Computed values

MgCd4TeS4 [Imm2, no. 44] | r2SCAN+D3(BJ) (remark: doubtful: it includes the strain energy of another functional's geometry) | enthalpy of mixing ΔH_mix from the Imm2 end members MgCd4Te5 and MgCd4S5: 36.45 meV atom⁻¹